Computed values

Formula  System  Functional  Remark  log10 of the desorption rate constant of the gaseous product in s⁻¹ at 250 °C  log10 of the reaction probability at 250 °C
amorphous SiO2 surface bearing 4.1 OH groups per nm²  reaction C8H11O2Si* + H2 → C8H12O2Si + H* at a full inhibitor layer of trimethoxy(phenyl)silane (bound by SiPh(OMe)3 + H* → SiC8H11O2* + CH4O; 2.1 per nm²), A = 1.45 nm², P = 10 Pa  transition-state theory on r2SCAN+rVV10  this method missed its lab check on layers' densities and losses; one patch of a glass that a learned potential made; the slab has a lower form  12.6  -27.9